Calculated properties

formula & symmetry & case & method & remark & result \\
\hline
ordered Sn0.5Si0.5C2N4 & No. 215 & - & B3PW91 & doubtful: it includes the strain energy of another functional's geometry & ΔE_mix vs. Pn-3m SiC2N4 and Pn-3m SnC2N4 -0.877 meV per atom \\
Pd9CuSn2 & No. 123 & gallium dopant on a tin site, 1 out of 4 & r2SCAN & - & DOS within ~0.4 eV of E_F 0.758 states/eV per atom \\
CaLaPd4Ga2 & - & thin (11-20)-oriented layer, ~9 Å thick, outermost Ca replaced by Mg & r2SCAN & - & electron work function 3.80 eV \\
Ta4Nb4Cr12Co3Ni & C2/m & - & PBEsol & - & mean nearest-neighbour (NN) distance of cobalt for a coordination number of 6 2.453 angstrom; mean nearest-neighbour (NN) distance of nickel for a coordination number of 6 2.466 angstrom \\
SrCaZn2As3 & No. 2 & - & HISS & - & theoretical widest DOS gap near the Fermi level E_F 1.125 eV; theoretical occupied-unoccupied gap 1.125 eV \\
Ba2PdAu6Si & No. 166 & neutral missing barium atom, 30-atom simulation cell & WC & - & DOS within ~0.4 eV of E_F 0.333 states/eV per atom \\
MgAg2TeSe4 & No. 74 & neutral missing magnesium atom, 32-atom supercell, elemental reference states & HSE06 & doubtful: it includes the strain energy of another functional's geometry & E_f 3.60 eV \\
CoNiAl6(11-20) & No. 160 & film 6.9 angstroms in thickness & r2SCAN & - & surface energy per unit area 1.24 J m⁻² \\
LaRhSn3(100) & No. 107 & film 9.5 angstroms in thickness & optPBE-vdW & - & electron work function 4.23 eV \\
Zr3CAs & Cmcm & (110) surface, 13.3 Å film & r2SCAN & - & electron work function 3.43 eV \\
LaTaO4 & No. 36 & carbon dopant on an oxygen site (site 3 of 4), 1 out of 16 & r2SCANh & doubtful & theoretical widest DOS gap near the Fermi level E_F 1.909 eV \\
LaYCu2Si2(11-20) & No. 164 & film 6.2 angstroms in thickness & HSE12s+SOC & doubtful: the cells may differ in a second way, such as a distortion that only some of them made, so their differences needn't come from the stated change & DOS within ~0.2 eV of E_F 0.629 states/eV per atom \\
CrAl(110) & No. 74 & film 8.6 angstroms in thickness & LDA & doubtful & magnetic moment per atom 0.29 μ_B/atom \\
Ta3V & Fm-3m & (110) surface, 9.1 Å film & r2SCAN & - & DOS within ~0.2 eV of E_F 1.347 states/eV per atom \\
ordered PtGe0.5Sn0.5(100) & No. 59 & film 7.9 angstroms in thickness & r2SCAN & - & electron work function 4.75 eV \\
MoPt5 & - & (010) film, about 12 Å thick & LDA & - & DOS within ~0.2 eV of E_F 1.261 states/eV per atom \\
pyrite-type GeN2 & No. 205 & boron dopant on a nitrogen site, 1 out of 16 & SevenNet-l3i5 (machine-learned potential) & - & substitutional energy 0.39 eV \\
MgLaZn2In & I-4m2 & (100) surface, 6.6 Å film & r2SCAN & - & mean NN distance 2.720 angstrom; distance between the top and bottom atomic planes of the slab 4.681 angstrom; closest atom–atom distance 2.409 angstrom \\
Fe6Ga2N & P4/mmm & S substituting for N, 1 in 4 & SevenNet-0 (machine-learned potential) & - & substitutional energy 0.88 eV \\
Ag2InBSe4 & No. 82 & phosphorus dopant on a selenium site, 1 out of 16 & r2SCAN & - & unit cell dimension a 5.891 angstrom; c 10.70 angstrom; average distance from the dopant site to its nearest neighbor 1.942 angstrom; relative change in mean atomic volume -1.174 % \\
CsSnSb & No. 186 & silicon dopant on an antimony site, 1 out of 8 & LAK & doubtful: the moment doesn't fit the electron count, so bands are partly filled on this k-mesh & total spin moment per cell 0.889 Bohr magnetons; highest spin moment of any atom 0.108 Bohr magnetons \\
Ag2In & - & thin (101)-oriented layer, roughly 8 Å in thickness, a {610} face of the cubic parent, outermost indium substituted with gold & HISS & - & DOS within ~0.2 eV of E_F 0.266 states/eV per atom \\
BaCuSb(11-20) & No. 194 & film 4.5 angstroms in thickness & r2SCAN+D3(BJ) & - & electron affinity 2.34 eV \\
Y3Rh2AgIn3 & No. 189 & lead dopant on an indium site, doped with 16.7% lead & MN15-L & - & DOS within ~0.4 eV of E_F 0.560 states/eV per atom \\